rhombohedral CuInAl<sub>3</sub>GaS<sub>8</sub> (space group R3m) was studied in PBEsol, where its average volume per atom equals 18.3 Å³ per atom.